First-principles data

| Compound | Symmetry | System | Theory | Remark | Result |
|---|---|---|---|---|---|
| gas-phase oxidative addition Ir(C2H4)Cp + CH3OH → IrH(C2H4)(CH3O)Cp | - | - | PW6B95-D3(BJ)//ωB97X-D3(BJ) | the same calculation in ωB97M-V missed its lab check on transition metals' reaction enthalpies | reaction enthalpy at 298 K -82.6 kJ/mol |
| attack by two HF(aq) on the SiN_x model cluster Si(NHSiH3)3-NH2 with rupture of the Si–N bond | - | 3 additional explicit water molecules, 1 M preassociated etchant, associative pathway | r2SCAN-D4/SMD//B3LYP-D4 | this method missed its lab check | Gibbs energy of the reactant complex relative to the separated reactants (25 °C) -14.3 kJ/mol; Gibbs energy of the first transition state relative to the separated reactants (Si-F forms, 25 °C) 8.9 kJ/mol; Gibbs energy of the intermediate relative to the separated reactants (adduct, 25 °C) -46.1 kJ/mol; Gibbs energy of the second transition state relative to the separated reactants (Si-N breaks, 25 °C) -21.8 kJ/mol; Gibbs energy of the product complex relative to the separated reactants (25 °C) -97.8 kJ/mol |
| single Ge dopant replacing a host atom 4.6 Å under the Mo(100) surface | - | - | BEEF-vdW on rescaled rev-vdW-DF2 geometries | the same calculation in rev-vdW-DF2 missed its lab check on pure metals | substitution energy (Ge taken from solid Ge, Mo returned to solid Mo) 0.45 eV |
| aqueous cleavage of the Al-O bond of Al(OH)2(H2O)-OSi(OH)3 (a cluster model of a silicate of Al) by oxalic acid | - | plus 3 explicit H2O, etchant conc. 1 M, route beginning with attachment of the incoming group to the metal | ωB97M-V/SMD//B3LYP-D4 | this method missed its lab check; the metal has fewer neighbors than in many solids, so may react far more easily than its film; the metal may hold too few waters; ωB97M-V's barriers on metals are below measured ones; forms with a further bridge, which can be much lower, were left out | Gibbs energy barrier at 25 °C (largest rise from the reactants or any minimum reached first) 56.9 kJ/mol; log10 of the Eyring rate per bond in s⁻¹ (25 °C, 1 mol/L of etchant) 2.8 |
| Ir | Fm-3m | isolated 0.95 nm thick (110) slab, number of atomic layers N = 7 | DFT (r2SCAN) | - | relaxed interlayer spacing (layers 1 and 2 from the top) 1.170 Å; relaxed interlayer spacing (layers 2 and 3 from the top) 1.460 Å; relaxed interlayer spacing (layers 3 and 4 from the top) 1.323 Å |
| P21/c monoclinic phase of ZrO2 with Ca dopants on 6.25% of cation sites and W co-dopants on 6.25% | - | no applied stress, one SQS realization with cell contents Zr28Ca2W2O64 | DFT-PBEsol | not checked against measurements | mean optical permittivity 5.38 |
| amorphous indium gallium zinc oxide with an atomic ratio of In:Ga:Zn = 1:1:2 | - | In atom (neighbours O at 2.11, 2.11, 2.11 and 2.17 Å; nearest metal Zn at 3.07 Å; 2.05 Å from the defect) with the most spin in its sphere at an O vacancy (charge +1; the missing O was bonded to 1 In, 1 Ga and 2 Zn; nearest metals Zn at 1.8 Å, In at 2.0 Å, Zn at 2.3 Å, Ga at 2.5 Å and Zn at 3.2 Å) | LAK on r2SCAN geometries | not checked against measurements; a learned potential made the glass; it may ionize in a larger cell; the isotropic part lacks core polarization; this form is never the stable one in HSE06 | isotropic ¹¹⁵In hyperfine coupling 2341 MHz; principal ¹¹⁵In hyperfine value (smallest in size) 2282 MHz; principal ¹¹⁵In hyperfine value (middle in size) 2285 MHz; principal ¹¹⁵In hyperfine value (largest in size) 2457 MHz |
| the transition state of the gas-phase ligand exchange MoH2Cp2 + SiH2I2 → MoHCp2I + SiH3I | - | singlet path | ωB97X-D3(BJ) | - | magnitude of the imaginary frequency 259 cm-1; Mo-Si distance (additional bond between the two reactants) 3.55 Å; Mo-Si Mayer bond order (additional bond between the two reactants) 0.12; total Hirshfeld charge on the first reactant's atoms 0.53 e |
| bare monoclinic-phase ZrO2 (-111) substrate | - | surface Zr atom (bonded to 6 O, and to N of the adsorbate; 0.8 Å below the adsorbate-free surface's top heavy atom) beside the adsorbed product of the step SiMe3(NMe2) → SiMe3* + NMe2*, surface coverage 0.75 nm⁻² | r2SCAN ΔSCF on r2SCAN+rVV10 geometries | its lab check passed, but had no case like this; the product may have lower forms; less sure for a transition metal in a compound | core-level Zr 3d5/2 binding-energy shift (relative to the substrate's own line) 0.17 eV; initial-state part of the Zr 3d5/2 shift (relative to the substrate's own line) 0.23 eV; final-state (screening) part of the Zr 3d5/2 shift (relative to the substrate's own line) -0.06 eV |
| the aqueous equilibrium [Hg(NH3)(H2O)5]²⁺ + NH3 ⇌ [Hg(NH3)2(H2O)3]²⁺ + 2 H2O | - | - | LC-ωPBE-D3(BJ)/SMD//B3LYP-D4 with no outer waters | the same calculation in ωB97M-V/SMD missed its lab check; the method's mean absolute error on like measurements is 8.8 log units | log10 of the binding constant at 25 °C 14.6 |
| α-Al2O3 | - | antimony substitutional on aluminum (SbAl), charge state -2, off-center Sb, free-carrier scattering neglected, defect concentration 1×10²⁰ cm⁻³ | PBEsol (partly with r2SCAN force constants) + T-matrix and Boltzmann transport | the same calculation in r2SCAN missed its lab check on dopants that give free carriers; the defect's scattering is probably a little low; the change in the bonds probably reaches beyond the atoms calculated | mean phonon-defect scattering rate (2 THz) 4.7 ns⁻¹; mean phonon-defect scattering rate (3 THz) 62 ns⁻¹; mean phonon-defect scattering rate (4 THz) 520 ns⁻¹; mean phonon-defect scattering rate (6 THz) 280 ns⁻¹; mean phonon-defect scattering rate (8 THz) 240 ns⁻¹; mean phonon-defect scattering rate (12 THz) 280 ns⁻¹ |
| bare copper(111) | - | bis(cyclopentadienyl)cobalt adsorbed on a full inhibitor layer of aniline (bound by aniline → C6H6N* + ½ H2; 5.4 per nm²), less one molecule per cell,, supercell area of 1.48 nm² | r2SCAN+rVV10 | not checked against measurements | molecular adsorption energy (negative if bound) -0.75 eV |
| monoclinic HfO2 | P21/c | interstitial Co, net spin 1 μB at charge 0 and 0 μB at charge -1 | HISS | this method missed its lab check | transition level above valence band (0/-1) 6.03 eV; transition level below conduction band (0/-1) 0.54 eV |
| In-Ga-O in the amorphous phase (In:Ga at. ratio 1:2) | - | Ga atom (bonded to 5 O; 3.95 Å from the defect) at an O vacancy (charge 0; the missing O was bonded to 2 In and 2 Ga; nearest metals Ga at 1.5 Å, In at 1.9 Å, In at 2.3 Å, Ga at 2.5 Å and Ga at 3.4 Å) | DFT (r2SCAN) | not checked against measurements; a learned potential made the glass; with the core hole its sign may differ | initial-state Ga 1s binding-energy shift (relative to its element's mean in the defect-free film) -0.15 eV; initial-state Ga 1s binding-energy shift (relative to the same atom without the defect) -0.06 eV |
| gaseous Rh(C2H4)2Cp | - | 10 Pa partial pressure, N2 buffer gas at 100 Pa | unimolecular rate theory on ωB97M-V//PBE0-D3(BJ) | this method missed its lab check on main-group rates | log10 of an upper bound on the total one-step unimolecular decomposition rate in s⁻¹ (100 °C) -3.8; log10 of an upper bound on the total one-step unimolecular decomposition rate in s⁻¹ (200 °C) 0.8; log10 of an upper bound on the total one-step unimolecular decomposition rate in s⁻¹ (300 °C) 3.8; log10 of an upper bound on the total one-step unimolecular decomposition rate in s⁻¹ (400 °C) 5.6; temperature at which an upper bound on the total one-step unimolecular decomposition rate reaches 0.01 s⁻¹ 135 °C |
| gas-phase reaction Al(CF3)3 → Al(CF3)2 + CF3 | - | - | a collision-limit estimate on r2SCAN-D4//PBE0-D3(BJ) | not checked against measurements | log10 of an upper bound on the high-pressure rate constant in s⁻¹ (200 °C) -11.5; log10 of an upper bound on the high-pressure rate constant in s⁻¹ (300 °C) -6.0; log10 of an upper bound on the high-pressure rate constant in s⁻¹ (400 °C) -2.2 |
| Ru2Al3 | I4/mmm | Mg on Ru's site | LAK + defect scattering theory | not checked against measurements | residual resistivity in the dilute limit (averaged over directions) 32.6 μΩ cm per at.% |
| gas-phase reaction MoH2Cp2 + Si(NH2)4 → MoH(NH2)Cp2 + SiH(NH2)3 | - | second reactant: a molecular model of an amino group; surface modeled: silicon nitride | ωB97X-D3(BJ) | - | activation entropy at 298 K and 1 bar (from separated reactants, singlet path) -190.6 J/(mol K); zero-point contribution to the activation enthalpy (from separated reactants, singlet path) 9.3 kJ/mol |
| Si | - | rhodium in an interstitial position (Rh_i), net charge -1 e | DFT (r2SCAN) | such values missed their lab check; one k-point can split like atoms by about 0.3 eV; the frozen core may make Si's shifts 10 to 20% too large | initial-state Si 2p binding-energy shift from the perfect crystal (mean over 3 atoms 2.4 Å from the defect's centre) -0.37 eV; initial-state Si 2p binding-energy shift from the perfect crystal (mean over 3 atoms 2.5 Å from the defect's centre) -0.33 eV; initial-state Si 2p binding-energy shift from the perfect crystal (one atom 2.7 Å from the defect's centre) -0.22 eV; initial-state Si 2p binding-energy shift from the perfect crystal (mean over 3 atoms 3.0 Å from the defect's centre) -0.29 eV; initial-state Si 2p binding-energy shift from the perfect crystal (mean over 3 atoms 4.1 Å from the defect's centre) -0.29 eV; initial-state Si 2p binding-energy shift from the perfect crystal (one atom 4.3 Å from the defect's centre) -0.26 eV |
| an O vacancy in amorphous In-Zn oxide (In:Zn = 1:3) | - | mean over samples | DFT (r2SCAN) | a learned potential made the glass; not checked against measurements; the RPA puts such levels lower in energy; some of its traps are shallow in r2SCAN, and may ionise in a larger cell | transition level below conduction band (+2/0, between each charge's most stable site) -0.58 eV |
| C on Si's site near the interface of SiO2 on the polar faces of 4H-SiC | - | 0.8 Å into the 4H-SiC from interface 1, the Si face, (0001), of 4H-SiC against SiO2, at a site bonded to 3 C + 1 O | hybrid DFT (HSE06) | one site in one model | net spin moment (charge state -1) 1 μB; length of the C atom's shortest bond, to C (charge state -1) 1.582 Å; intrinsic atomic orbital (IAO) charge of the C atom (charge state -1) -0.74 e; largest Hirshfeld spin of one atom, on C (charge state -1) 0.50 μB |
| amorphous SiO2 with 4.1 Si-CH3 per nm² | - | Si atom (in a molecule with no bond to the surface; bonded to 3 O and C) of intact adsorbed Si(nPr)(OMe)3, coverage 0.69 per nm² | r2SCAN ΔSCF on r2SCAN+rVV10 geometries | not checked against measurements; one small patch, and a learned potential made the glass | core-level Si 2p3/2 binding-energy shift (relative to Si bonded to 3 O and C in gaseous Si(nPr)(OMe)3) -0.70 eV; initial-state part of the Si 2p3/2 shift (relative to Si bonded to 3 O and C in gaseous Si(nPr)(OMe)3) -0.08 eV; final-state (screening) part of the Si 2p3/2 shift (relative to Si bonded to 3 O and C in gaseous Si(nPr)(OMe)3) -0.62 eV |
| the reaction COH* → CO* + H* on Si-terminated NbSi2(10-12) | - | - | harmonic transition-state theory on optB88-vdW//rev-vdW-DF2 | the same calculation in rev-vdW-DF2 missed its lab check on barriers | log10 of the forward rate constant in s⁻¹ (200 °C) 9.5; log10 of the forward rate constant in s⁻¹ (300 °C) 10.1; log10 of the forward rate constant in s⁻¹ (400 °C) 10.5; log10 of the backward rate constant in s⁻¹ (300 °C, per site at unit coverages) 0.2 |
| amorphous-phase InGaZnO4 | - | Zn atom (neighbours O at 1.93, 1.97, 2.01 and 2.10 Å; nearest metal Zn at 3.05 Å; 4.52 Å from the defect) at an O vacancy holding one H (charge 0; as H on metal; the missing O was bonded to 2 Ga and 1 Zn; nearest metals Ga at 1.9 Å, Zn at 2.5 Å, Ga at 2.9 Å, Ga at 3.0 Å and In at 3.6 Å) | HSE06 on r2SCAN geometries | not checked against measurements; a learned potential made the glass; the isotropic part lacks core polarization; this form is never the stable one in HSE06 | isotropic ⁶⁷Zn hyperfine coupling 11.4 MHz; principal ⁶⁷Zn hyperfine value (smallest in size) 10.5 MHz; principal ⁶⁷Zn hyperfine value (middle in size) 11.0 MHz; principal ⁶⁷Zn hyperfine value (largest in size) 12.6 MHz |